Crystal & Symmetry & System & Method & Remark & Result \\
\hline
4H-SiC & P63mc & interstitial N, 4H polytype, charge +2, spin 1/2, about Cs symmetry, nucleus: C with 4 Si at 1.84 to 1.90 Å, 2.73 Å from the atom with the most spin, mean of 2 alike & r2SCAN on HSE06 geometries & in a test radical the isotropic part was over 25% off the all-electron value & isotropic ¹³C hyperfine coupling a 9.40 MHz; axial ¹³C hyperfine coupling b (A∥ = a + 2b) 3.10 MHz \\
Si & - & substitutional C dopant adjacent to a substitutional Pt dopant, charge -1, spin 1/2, about Cs symmetry, nucleus: C with 3 Si at 1.93 Å and 1 Pt at 2.19 Å, part of the defect, 2.19 Å from the atom with the most spin & r2SCAN on HSE06 geometries & in a test radical the isotropic part was over 25% off the all-electron value & isotropic ¹³C hyperfine coupling a -2.99 MHz; axial ¹³C hyperfine coupling b (A∥ = a + 2b) 2.26 MHz \\
C & Fd$\bar{3}$m, cubic & substitutional As dopant adjacent to a lattice vacancy, charge +1, spin 1, about D3d symmetry, nucleus: C with 4 C at 1.54 to 1.56 Å, 2.46 Å from the atom with the most spin, mean of 6 alike & r2SCAN on HSE06 geometries & in a test radical the isotropic part was over 25% off the all-electron value & isotropic ¹³C hyperfine coupling a 3.98 MHz; axial ¹³C hyperfine coupling b (A∥ = a + 2b) 1.20 MHz \\
beta-Ga2O3 & C2/m & C on O's site next to interstitial H, charge 0, spin 1/2, on the O site with 3 Ga at a mean 1.91 Å, about Cs symmetry, nucleus: C with 1 H at 1.08 Å and 3 Ga at 1.91 to 2.09 Å, part of the defect and with the most spin & DD-PBE0 on HSE06 geometries & this charge is never the stable one & isotropic ¹³C hyperfine coupling a 39.4 MHz; axial ¹³C hyperfine coupling b (A∥ = a + 2b) 61.0 MHz; net spin on the atom (in its Voronoi cell) 0.622 electrons \\
beta-Si$_3$N$_4$ & P6$_3$/m, hexagonal & C incorporated on the Si sublattice adjacent to H at an interstitial site, charge 0, spin 1/2, about Cs symmetry, nucleus: C with 3 N at 1.44 to 1.47 Å, part of the defect and with the most spin & r2SCAN on HSE06 geometries & this charge is never the stable one; in a test radical the isotropic part was over 25% off the all-electron value & isotropic ¹³C hyperfine coupling a 296 MHz; axial ¹³C hyperfine coupling b (A∥ = a + 2b) 73.8 MHz \\
low quartz (SiO$_2$) & - & C incorporated on the Si sublattice, charge +1, spin 1/2, about C1 symmetry, nucleus: C with 3 O at 1.27 to 1.28 Å, part of the defect, 2.48 Å from the atom with the most spin & HSE & - & isotropic ¹³C hyperfine coupling a 0.09 MHz; axial ¹³C hyperfine coupling b (A∥ = a + 2b) 1.05 MHz; net spin on the atom (in its Voronoi cell) -0.001 electrons \\